Simulation summary

SevenNet-0 (machine-learned potential) predicts that P substituting for S in Li2PbSnS2Se2 (C2) (1 in 8) has a substitution energy E_sub of 1.6 eV.
DFT-HSE06 predicts that a neutral missing Rh atom (site 1 of 3) in AgRh4La2As3 (P-4m2, No. 115) (30-atom supercell, referenced to the pure elements) (remark: doubtful: it includes the strain energy of another functional's geometry) has a formation enthalpy of 1.7 eV.
DFT-HSE06 predicts that Au4C6Se3S3 (P1, No. 1) has a calculated band gap Eg of 0.6 eV.
DFT (LDA) predicts that the (11-20) surface of KGdS2 (R-3m) (8.1 Å film) has a magnetic moment per atom of 1.8 μB/atom.